Simulation summary

r²SCAN+rVV10 gives a surface Ru atom (bonded to 9 Ru, and to I of the adsorbate; level with the adsorbate-free surface's top heavy atom; one of 3 alike) beside reacted HI (split into I (on Ru) and H (on Ru)) on bare Ru(0001) (coverage 0.99 per nm²) (remark: other products may be lower) a shortest bond length Ru-Ru of 2.58 Å, a longest bond length Ru-Ru of 2.73 Å and a bond length Ru-I (to the adsorbate) of 2.71 Å.